gallium zinc oxide (amorphous, 5 Ga per 1 Zn), O atom (bonded to 3 Ga; 2.90 Å from the defect) at interstitial H (charge -1; as a hydroxyl; nearest metals Zn at 2.3 Å, Ga at 2.3 Å, Ga at 2.4 Å, Ga at 2.7 Å and Ga at 3.0 Å) by DFT (r2SCAN) (remark: not checked against measurements; a learned potential made the glass; metals trap two of the electrons; includes a lasting rearrangement of the glass; without the cell's charged background, about 0.2 eV higher per unit of positive charge; with the core hole its sign may differ) => initial-state O 1s binding-energy shift (relative to its element's mean in the defect-free film) 0.57 eV, initial-state O 1s binding-energy shift (relative to the same atom without the defect) -0.09 eV
Nb2N (space group P-31m), Sb on the N site (SbN), energetically preferred site among the inequivalent ones by DFT (r2SCAN) => Bader charge of Sb -1.10 e, magnetic moment of Sb 0 μB, relaxation volume 25.8 Å³, shortest Sb-Nb distance 2.54 Å, shortest Sb-N distance 3.15 Å
two-dimensional WSe2 monolayer, one impact of a neutral 5 eV H atom, at normal incidence, aiming point 0.1 Å from the highest-lying W atom, impact line 1.84 Å from a top Se and 1.87 Å from another top Se, slab temperature 0 K, depths taken below the host's highest atom, negative above it by r2SCAN molecular dynamics (remark: one trajectory, not a mean) => depth of the projectile (at 0.3 fs) -2.56 Å, depth of the projectile (at 2.3 fs) -1.93 Å, depth of the projectile (at 4.3 fs) -1.30 Å, depth of the projectile (at 6.4 fs) -0.67 Å, depth of the projectile (at 8.6 fs) -0.04 Å, depth of the projectile (at 11.4 fs) 0.52 Å
NiSi2 (space group Fm-3m), In migration by the vacancy mechanism, on Si's site, paired with a vacancy of Si, rich limits set by the pure elements or spontaneous vacancies, ignoring other compounds by optB86b-vdW on r2SCAN geometries (remark: the same calculation in r2SCAN missed its lab check; an upper bound; diffusion in real samples may be far faster) => activation energy of diffusion with equilibrium vacancies (Ni-rich) 1.10 eV, activation energy of diffusion with equilibrium vacancies (Si-rich) 1.59 eV
amorphous Al2O3/amorphous In3GaZn2O8 heterostructure, O vacancy with added 2 F (charge 0; 0.7 Å into the amorphous In3GaZn2O8 from the interface; nearest its centre are F at 1.2 Å, F at 1.2 Å and Al at 1.5 Å) in a stack by PBEsol on HSE06 geometries (remark: atoms' shifts narrowly missed their lab check; one small model of the interface) => initial-state O 1s binding-energy shift caused by the defect (one atom 3.5 Å from the defect's centre) 0.05 eV, initial-state Zn 2p binding-energy shift caused by the defect (one atom 3.7 Å from the defect's centre, the lower in value of 2 sorts there) -0.05 eV, initial-state Zn 2p binding-energy shift caused by the defect (one atom 3.7 Å from the defect's centre, the higher in value of 2 sorts there) 0.04 eV, initial-state O 1s binding-energy shift caused by the defect (one atom 3.7 Å from the defect's centre) -0.31 eV, initial-state In 3d binding-energy shift caused by the defect (one atom 3.8 Å from the defect's centre) -0.09 eV, initial-state O 1s binding-energy shift caused by the defect (one atom 4.1 Å from the defect's centre) 0.00 eV
indium gallium oxide (amorphous, 1 In per 2 Ga), O atom (bonded to 1 In and 2 Ga at 1.86 to 2.19 Å), quenched, defect-free, sample ID 5 by r2SCAN with semicore states (remark: such values missed their lab check; a learned potential made the glass) => quadrupole coupling C_Q of ¹⁷O 6.16 MHz
bare (010) face of beta-Ga2O3, surface Ga atom (bonded to 3 O, and to C of the adsorbate; 0.1 Å above the adsorbate-free surface's top heavy atom) beside intact adsorbed acetylacetone (enol), adsorbed at an areal density of 0.73/nm² by r2SCAN ΔSCF on r2SCAN+rVV10 geometries (remark: its lab check passed, but had no case like this; the surface is metastable, as it has a lower form; at best metastable, as a reacted form is lower; a bond of the surface opens) => core-level Ga 2p3/2 binding-energy shift (relative to the substrate's own line) -0.34 eV, initial-state part of the Ga 2p3/2 shift (relative to the substrate's own line) -0.03 eV, final-state (screening) part of the Ga 2p3/2 shift (relative to the substrate's own line) -0.31 eV
Si2N2O, struck N lattice atom, sinoite structure, axes c < b < a, PKA bonded to 3 Si, 200-atom supercell, 0 K, recoil about 3° off [010] and 26° from the nearest bond direction, impact parameter 0.6 Å to the N atom 2.8 Å ahead, single trajectory at 27.1 eV PKA energy by r2SCAN molecular dynamics => distance of the struck atom from its site (at 26.37 fs) 2.05 Å, distance of the struck atom from its site (at 39.17 fs) 2.60 Å, distance of the struck atom from its site (at 59.35 fs) 2.81 Å, distance of the struck atom from its site (at 87.25 fs) 2.71 Å, distance of the struck atom from its site (at 131.74 fs) 2.37 Å, distance of the struck atom from its site (at 195.11 fs) 1.69 Å
polar orthorhombic (Pca21) HfO2 with Sc on 12.5% of the cation sites and compensating vacancies on 3.12% of the O sites, (001) film at +2% biaxial strain, one quasi-random Hf28Sc4O62 cell, uniform polarization reversal with the polar and spacer layers swapping roles by DFT (r2SCAN) (remark: not checked against measurements) => switching barrier 26.7 meV per formula unit, energy of the reversed state relative to the start, with the dopants left in place 24.3 meV per formula unit, spontaneous polarization (half the charge switched along c) 41.8 μC/cm²
perovskite BaZrO3 with 1 Bi_Ba and 1 Li_Ba substitutions in 8 formula units, lowest-energy configuration in the search, zero-stress geometry, symmetry P4mm by HSE06 on r2SCAN+rVV10 geometries (remark: not checked against measurements) => calculated band gap 4.92 eV
SiH4* + F* → SiH3* + HF* step on Si-terminated NbSi2(10-12) bearing a F precoverage of 16.3 atoms per nm², slab cell with a surface area of 1.53 nm² by r2SCAN+rVV10//rev-vdW-DF2 (remark: the same calculation in rev-vdW-DF2 missed its lab check on clean surfaces' barriers; the layer has a lower arrangement that the search missed; the surface itself rearranges; the layer rearranges into a higher form than its reference, and a lower one may exist; may include a further rebuilding of the surface; only an estimate, as no saddle converged; it binds differently on the clean surface) => energy of the transition state less that on the clean surface, both relative to the gas 2.21 eV
indium zinc oxide (amorphous, 5 In per 1 Zn), O atom (neighbours Zn at 1.97 Å (which has 4 O), In at 2.12 Å (6 O), In at 2.21 Å (6 O), In at 2.29 Å (3 O); 3.16 Å from the defect) at an O vacancy (charge 0; the missing O was bonded to 3 In; nearest metals In at 1.6 Å, In at 1.9 Å, In at 2.1 Å, In at 3.6 Å and In at 3.6 Å), 1 eV broadening applied, energy calibrant: measured ZnO peak by r2SCAN with a full core hole (remark: such values missed their lab check; a learned potential made the glass) => onset of the O K-edge absorption (where the cross-section reaches 0.25 Mb) 531.84 eV, centroid of the O K-edge absorption (over 528 to 548 eV) 537.91 eV, peak energy of the O K-edge absorption (the only peak) 534.8 eV
HfSiO4 (space group I41/amd), Ge on the Hf site (GeHf), total spin moment of 0 μB in the 0 charge state and 1 μB in the -1 charge state by DFT (r2SCAN) (remark: one charge is never the lowest (negative U); such barriers missed their lab check, and real ones can be far lower) => classical capture barrier from the configuration-coordinate curves (electron capture at charge 0) 0.20 eV, Marcus capture barrier (electron capture at charge 0) 0.28 eV, classical capture barrier from the configuration-coordinate curves (hole capture at charge -1) 0.98 eV, Marcus capture barrier (hole capture at charge -1) 0.51 eV
CoSi (space group P213), V_Co–I complex, I coordination: 6 Co + 7 Si, one Si shifted from Si site to Co site, includes vacancy creation, reference states: gaseous I2 for I, pure element for removed Co by DFT (r2SCAN) (remark: not checked against measurements) => solution energy (without zero-point energy) 9.98 eV, solution energy (with zero-point energy) 10.01 eV
wurtzite AlN(0001) capacitor with short-circuited Al(111) electrodes, 8 cation planes thick, fcc Al strained to fit the film, abrupt single-domain model, polarized from bottom to top, with one N vacancy in the layer of cation plane 3 from the bottom, one per 58 Å², neutral cell by r2SCAN+rVV10 (remark: not checked against measurements; an electrode reconstructed) => distance from the emptied site to the nearest Al (after relaxation) 1.86 Å
α-cristobalite SiO2(101) with 4.9 single silanols per nm², band of the antisymmetric C-H stretch of CH3 bonded to N (the lower in wavenumber of 2 such; 2 modes per cell) at the reacting site before the step O-Hf(C5H5)(NMe2)(OH)* + H2O → O-Hf(C5H5)(OH)2* + HNMe2 (earlier: HfCp(NMe2)3 binds at O-H and loses NMe2 as HNMe2, then H2O replaces the grafted group's NMe2 with OH, releasing HNMe2), 1.6 nm² cell by rev-vdW-DF2 (remark: such values missed their lab check in r2SCAN+rVV10) => harmonic wavenumber (intensity-weighted mean) 2906 cm-1